Calculated properties

We ran HISS on O vacancy with 2 added H atoms near the amorphous Al2O3/amorphous SiO2 interface (a-SiO2 side of interface 1, d = 0.5 Å) (remark: one site in one model; a metastable level in HSE06; the passivant doesn't stay bonded at the defect; a nearby site is lower; a lower state of another sort isn't counted; includes a wider rearrangement of the stack; the same calculation in HSE06 missed its lab check) and found that its (+2/+1) charge transition level above the VBM of amorphous Al2O3 is 5.35 eV.

We ran r2SCAN on HSE06 geometries on a Zr–La defect pair (Zr_Hf–La_Hf) in monoclinic HfO2 (charge +1, spin 1, about C1 symmetry, nucleus: La with 7 O at 2.31 to 2.42 Å, part of the defect, 2.34 Å from the atom with the most spin) (remark: the isotropic part lacks core polarization) and found that its A_iso(¹³⁹La) is 106 MHz and its anisotropic ¹³⁹La hyperfine coupling constant b (A∥ = a + 2b) is -19.4 MHz.

When a C atom (in a molecule with no bond to the surface; bonded to 3 H and N; one of 6 alike) of intact adsorbed ZrCp(NMe2)3 on α-cristobalite SiO2(101) with 2.4 OSiMe3 and 2.4 OH per nm² (coverage 0.61 per nm²) is calculated with r2SCAN+rVV10 (remark: one of several forms of this termination), the shortest C–H bond is 1.09 Å, the longest C–H bond is 1.10 Å, the r(C-N) is 1.45 Å and the Δz above the uppermost heavy atom of the adsorbate-free surface is 3.6 Å.

When an O atom (bonded to 1 Ga and 2 Zn; 2.93 Å from the defect) at an O vacancy (charge 0; the missing O was bonded to 2 Ga and 1 Zn; nearest metals Zn at 1.5 Å, Ga at 1.8 Å, Ga at 2.1 Å, Zn at 3.1 Å and Zn at 3.3 Å) in amorphous 1:1:2 indium-gallium-zinc oxide is calculated with LAK on r2SCAN geometries (remark: such values missed their lab check; a learned potential made the glass; includes a lasting rearrangement of the glass), the NQCC C_Q for ¹⁷O is 3.77 MHz.

When a substitutional Au impurity at the Zr site in m-ZrO2 (M_tot = 1 μ_B at q = -2, M_tot = 0 μ_B at q = -3, metastable state at q = -3) is calculated with HISS (remark: the host also self-traps holes; such barriers missed their lab check, and real ones can be far lower), the hole capture barrier Eb (classical, CCD, initial charge state q = -3) is 2.04 eV and the activation barrier for capture of a hole at charge -3, Marcus model is 1.33 eV.

When aluminum (100) surface, bare before adsorption, with 9.4 × 10¹⁴ N atoms/cm² adsorbed (1.27 nm² surface cell) is calculated with r2SCAN+rVV10 (remark: a rebuilt layer, which a real surface needn't reach), the ⟨q_Bader⟩ before modification, lifted surface Al bonded to 3 added N is 0.00 e, the average Bader atomic charge after the modification, for lifted surface Al bonded to 3 of the added N is 2.45 e, the bond length d_avg before modification (unbroken backbonds to Al neighbors, lifted surface Al coordinated to 3 added N) is 2.820 Å and the mean Al–Al back-bond length after modification (intact bonds, lifted surface Al bound to 3 added N) is 3.075 Å.

We ran DFT-r2SCAN on a vacancy of Sb next to interstitial H in zinc-blende GaSb (F-43m) (charge +2, C3v symmetry, local vibrational mode: the highest of 2, mainly a stretch of Ga-H) and found that its change in harmonic wavenumber upon deuteration at the defect's H site is -500.8 1/cm and its harmonic H/D frequency ratio with the defect's H replaced by D is 1.404.

When an O atom (bonded to 1 In and 3 Zn; 3.10 Å from the defect) at interstitial H (charge -1; as a hydroxyl; nearest metals In at 2.6 Å, In at 2.6 Å, Zn at 2.8 Å, In at 2.9 Å and Zn at 3.1 Å) in amorphous In-Ga-Zn oxide (In:Ga:Zn = 2:1:2) is calculated with LAK on r2SCAN geometries (remark: such values missed their lab check; a learned potential made the glass; it may ionize in a larger cell; metals trap two of the electrons, and in HSE06 such forms are almost never as stable as charge +1), the NQCC C_Q for ¹⁷O is 3.85 MHz.

We ran r2SCAN ΔSCF on r2SCAN+rVV10 geometries on a C atom (in a molecule with no bond to the surface; bonded to 3 H and N; C-N 1.45 Å; one of 2 alike) of intact adsorbed Ta(NMe2)5 on clean (110)-oriented NiAl surface (areal coverage of 1.08 per square nanometer) (remark: not checked against measurements) and found that its initial-state part of the C 1s shift (relative to C bonded to 3 H and N in gaseous Ta(NMe2)5, after adding the adsorbate-free surface's work function) is 1.09 eV.

When non-polar orthorhombic (Pbcn) HfO2 with Ba on 6.25% of the cation sites and Mo on 6.25% of the cation sites (stress-free, one quasi-random Hf28Ba2Mo2O64 cell) is calculated with DFT-r2SCAN (remark: not checked against measurements), the energy referenced to the polar Pca21 structure is -21.8 meV per formula unit.

We ran DFT-r2SCAN on interstitial H near the interface of HfO2 on GaN(0001) (1.2 Å into the GaN from interface 1, the Ga face, (0001), of GaN against HfO2, bonded to 1 N at charge +1, bonded to 1 Ga + 1 Hf at charge -1) (remark: one site in one model; shallow levels aren't counted; its depth differs with its charge) and found that its stable charge state at the VBM of GaN is 1 e and its stable charge state at the CBM of GaN is -1 e.

We ran LAK on r2SCAN geometries on ZnO (space group P6_3mc) doped with 5.9×10²⁰ cm⁻³ of Mn replacing 1.39% of the Zn atoms (neutral dopants in a periodic supercell, undoped r2SCAN lattice parameters, without SOC) (remark: not checked against measurements; one dopant per cell can't show mixed charge states) and found that its ratio of free-carrier concentration in the host bands to dopant concentration is 0.00.

When the product complex of the gas-phase abstraction Ti(N(CH3)2)2Cl2 + SiH3 → Ti(N(CH3)2)2Cl + SiH3Cl (S = 1/2) is calculated with ωB97X-D3(BJ), the r_Ti–Cl (bond cleaved in the reaction) is 2.54 Å, the Ti-Cl Mayer bond order (bond broken by the reaction) is 0.35, the Si–Cl separation for the bond created by the reaction is 2.12 Å and the Mayer bond order of the Si–Cl bond formed in the reaction is 0.91.

When the reaction AsH3(g) → AsH2* + H* (dissociative adsorption; AsH2 goes to the Ga atom and H to the As atom) at two bonded surface atoms (bare Ga and bare As) on clean GaAs(110), strained by +3.0% in its plane (1.44 nm² cell) is calculated with r2SCAN+rVV10, the QTAIM (Bader) charge of the reacting Ga atom at the transition state is 0.71 e and the QTAIM (Bader) charge of the reacting H atom at the transition state is 0.01 e.

When Zr at the Mo/TiN coincidence phase boundary, (110) plane of Mo against the Ti-terminated (111) plane of TiN (solute replacing the most open Mo atom, one per 0.98 nm², 14:13 surface-cell coincidence, 0.8° rotation, strain on TiN 0.2% and -2.7%) is calculated with DFT-r2SCAN (remark: not checked against measurements; an idealized interface, with no sites tried inside the TiN), the segregation energy from substitutional solution in bulk molybdenum (negative when the solute is bound) is 0.13 eV.

When an I atom (in I3Ti; bonded to Ti, and to 3 Rh of the surface; one of 2 alike) of reacted TiI4 (split into I3Ti (on Rh) and I (on Rh)) on clean (111) surface of rhodium (areal coverage of 1.01 per square nanometer) is calculated with RPBE ΔSCF on r2SCAN+rVV10 geometries (remark: its lab check passed, but had no case like this; other products may be lower), the binding energy of the I 3d5/2 photoemission line (zero at the Fermi level, calibrated using one measured line) is 619.87 eV.

We ran LAK on r2SCAN geometries on an O atom (bonded to 2 In and 1 Ga; 2.44 Å from the defect) (the lower in coupling of 2 such) at interstitial H (charge -1; as H on metal; nearest metals In at 2.0 Å, In at 2.1 Å, In at 2.1 Å, In at 2.4 Å and In at 4.0 Å) in amorphous In-Ga mixed oxide with a molar In-to-Ga ratio of 3:1 (remark: such values missed their lab check; a learned potential made the glass; usually not the lowest form at this charge) and found that its NQCC C_Q for ¹⁷O is 4.40 MHz.

When the reactant complex of the gas-phase protolysis MoCp2Cl2 + HCl → MoCpCl3 + CpH (singlet) is calculated with r2SCAN-D4//ωB97X-D3(BJ) (remark: not checked against measurements), the H − H(separated reactants) at 298 K is -43.6 kJ/mol.

We ran RPBE//r2SCAN+rVV10 on the reaction O(surface) + 1/2 S2(g) → S(surface) + 1/2 O2(g) on initially bare α-MoO3(010), after replacing 7.0 O per nm² by S (1.29 nm² surface cell) (remark: not checked against measurements; the slab may be too thin) and found that its integral reaction energy at this coverage, averaged from zero coverage is 1.68 eV.

We ran HSE06 ΔSCF on r2SCAN geometries on a Hf–C defect pair (Hf_Al–C_O) in α-Al2O3 (charge +1, atom: O with 3 Al at 1.81 to 2.12 Å and 1 Hf at 1.97 Å, 2.0 Å from the defect) (remark: such values missed their lab check) and found that its ΔEB(O 1s) relative to the perfect crystal is 0.32 eV.

When gaseous AlC8H20NO in the saturated vapor over solid Al2(C6H14NO)2(Me)4 (C6H14NO has SMILES CC(C)N([O-])C(C)C) (molecular crystal, space group P-1, 1 formula unit per primitive cell) is calculated with rev-vdW-DF2 (remark: this method missed its lab check on differences between like compounds; melting and decomposition are ignored; this method overstates metal-organics' vapor pressures, on average over tenfold; a very soft mode may overstate the entropy and pressure; this functional's sublimation energies depend on the pseudopotentials), the mole fraction in the saturated vapor at a total pressure of 1 Torr is 0.011.

When an In atom (bonded to 6 O; 2.68 Å from the defect) at interstitial H (charge +1; as a hydroxyl; nearest metals Zn at 2.6 Å, In at 2.6 Å, In at 2.7 Å, In at 2.7 Å and In at 2.8 Å) in amorphous 5:1:3 indium-gallium-zinc oxide is calculated with HSE06 on r2SCAN geometries (remark: such values missed their lab check, which had only other elements; a learned potential made the glass), the indium-115 quadrupolar coupling C_Q is 125 MHz.

We ran rev-vdW-DF2 on the reaction Ir(MeCp)(chd)* → Ir(cyclo[C(CH2)CHCHCHCH])(chd)* + H* on Ir(100) (chd: 1,3-cyclohexadiene) (remark: this method puts whole depositions too far uphill; an adsorbate's ring lies on the surface, and has nearly left its metal) and found that its reaction energy E_rxn, non-interacting separate adsorbates is -1.39 eV.

When rutile TiO2 codoped with 2 Ga_Ti and 1 W_Ti per 16 f.u. (energetically lowest arrangement found, zero-stress geometry, Fmm2, a_rutile ≤ b_rutile (ideal rutile cell)) is calculated with r2SCAN+rVV10 (remark: not checked against measurements; the cell is polar, so this may be a frozen ferroelectric's response; undoped rutile TiO2 comes out much too soft; includes local shifts around the defects), the ionic polarization P_ion (nominal charges) is 2.8 μC/cm2.